CaAg in Cmcm, (001) facet, 11.7 Å slab; DFT-PBE; density of states within about 0.2 eV of the Fermi level: 0.695 states/eV per atom